Simulation summary

Within Boltzmann equation in PET-MAD, on a structure that the potential relaxed and DFT didn't, CaHfW2N6 (C2/c) (temperature: 300) is found to have a mean lattice thermal conductivity at 300 K by the Boltzmann equation in a learned potential of 4.28 W/(m K), a lattice thermal conductivity in its best direction at 300 K by the Boltzmann equation in a learned potential of 5.80 W/(m K), a lattice thermal conductivity in its worst direction at 300 K by the Boltzmann equation in a learned potential of 3.45 W/(m K), a ratio of the best direction's lattice thermal conductivity to the worst's at 300 K by the Boltzmann equation in a learned potential of 1.68, a mean lattice thermal conductivity with one isotope of each element at 300 K by the Boltzmann equation in a learned potential of 4.29 W/(m K) and a mean width of the phonons, as a share of their frequency, at 300 K by the Boltzmann equation in a learned potential of 2.12 %.